Calculations on the tetragonal Ir2CoNi(1 0 0) surface (space group #119) (3.6 Å thin film) with HSEsol yield a magnetization M of 0.95 Bohr magnetons per atom. With mBEEF, we obtain for a neutral vacancy on the Ge sublattice (V(Ge)) (site 2 of 8) in monoclinic Ge8S3Se4Te (space group #8) (48 atoms per supercell, pure elements as reference) (remark: doubtful: it includes the strain energy of another functional's geometry) a formation enthalpy of -0.20 eV. With hybrid DFT (HSE06), we obtain for Pb incorporated on the Sn sublattice (Pb(Sn)) in orthorhombic Ca5Sn2Sb (space group #69) (on 1 of 8 sublattice sites) an average DOS within approximately ±0.4 eV of the Fermi level of 0.247 states/eV per atom. With DFT (PBEsol), we obtain for a neutral S-on-Cu antisite (S(Cu)) in orthorhombic MgCuSnS4 (space group #74) (calculated in a cell of 28 atoms) an average DOS within approximately ±0.4 eV of the Fermi level of 0.428 states/eV per atom. With hybrid DFT (HSE06), we obtain for the (10-10) surface of ScPd4Ga2Al (space group R-3m) (3.8 Å film) (remark: doubtful: it includes the strain energy of another functional's geometry) a γ_surf of 1.40 J m-2. With DFT (PBEsol), we obtain for the rhombohedral WPt5(10-10) surface (space group #155) (8.3 Å thin film) a γ_surf of 2.46 J m-2. With vdW-DF2, we obtain for the (100) surface of InCrO3 (space group Pnma) (10.7 Å film) (remark: not the ground state) a highest spin moment of any atom of 2.752 μB. With optB88-vdW, we obtain for the (010) surface of ScWN3 (space group P21/m) (6.9 Å film) a conduction band minimum below the vacuum level of 3.19 eV. Calculations on the tetragonal AgAl8(0 0 1) surface (space group #139) (8.0 Å thin film) with hybrid DFT (HSE06) (remark: doubtful: it includes the strain energy of another functional's geometry) yield a γ_surf of 1.02 J m-2. Calculations on the (001) surface of Ba3Au2Ge4 (space group C2/m) (9.0 Å film) with r2SCAN+SOC yield an average DOS within approximately ±0.2 eV of the Fermi level of 0.636 states/eV per atom. With HSEsol, we obtain for Ir incorporated on the Nb sublattice (Ir(Nb)) (5-fold site) in γ-Nb4N3 (on 1 of 20 sublattice sites) an average DOS within approximately ±0.4 eV of the Fermi level of 0.339 states/eV per atom. Calculations on La substituting for Ca in Ca2TeF2 (space group I4/mmm) (1 in 10) with WC yield a calculated largest gap near EF of 1.577 eV and a calculated occupied-unoccupied gap of 0.236 eV. With PET-MAD-S 1.6 (machine-learned potential), we obtain for the orthorhombic Nb2Pt3(0 0 1) surface (space group #71) (7.1 Å thin film) a γ_surf of 2.34 J m-2. With DFT (PBEsol), we obtain for cubic ScZrRuIr (space group #216) a ΔHf of -0.83 eV per atom. Calculations on Li incorporated on the Zn sublattice (Li(Zn)) (site 1 of 2) in tetragonal MgHgZn2Te4 (space group #82) (on 1 of 8 sublattice sites) with r2SCAN+rVV10 (remark: doubtful) yield a substitutional energy of -0.07 eV. With DFT (r2SCAN), we obtain for a neutral As-on-In antisite (As(In)) (site 1 of 3) in tetragonal In5Al2As7 (space group #119) (calculated in a cell of 28 atoms) a calculated largest gap near EF of 0.305 eV and a calculated occupied-unoccupied gap of 0.305 eV. With DFT (PBEsol), we obtain for the rhombohedral AuSb(11-20) surface (space group #166) (4.1 Å thin film) a γ_surf of 0.55 J m-2. With DFT-LDA, we obtain for the (100) surface of MgAg2GeSe4 (space group I-4) (5.9 Å film) (remark: doubtful: it includes the strain energy of another functional's geometry) a γ_surf of 0.52 J m-2. Calculations on tetragonal Mg9InSn2 (space group #123) with mBEEF (remark: doubtful) yield an average DOS within approximately ±0.4 eV of the Fermi level of 0.357 states/eV per atom. With DFT (r2SCAN), we obtain for Mo incorporated on the Pd sublattice (Mo(Pd)) in tetragonal TaPd (space group #129) (on 1 of 16 sublattice sites) a lattice parameter along the a axis of 3.275 angstrom, a unit cell dimension c of 6.128 angstrom, a mean distance between the dopant and its 14 nearest neighbours of 2.949 angstrom and a relative variation of the volume per atom of 0.281 %. With DFT (r2SCAN), we obtain for trigonal Zr3Ti3FeSe2 (space group #157) a ΔHf of -0.65 eV per atom. Calculations on the orthorhombic Cu2CdSiS2Se2(1 1 0) surface (space group #42) (5.5 Å thin film) with DFT (PBEsol) yield a conduction band minimum below the vacuum level of 4.82 eV. With hybrid DFT (HSE06), we obtain for Y incorporated on the Ti sublattice (Y(Ti)) (12-fold site) in tetragonal Ti5Se4 (space group #87) (on 1 of 15 sublattice sites) a substitutional energy of 1.62 eV. With hybrid DFT (HSE06), we obtain for the monoclinic Ca2Zn3In(0 1 0) surface (space group #8) (4.5 Å thin film) an average DOS within approximately ±0.2 eV of the Fermi level of 0.542 states/eV per atom.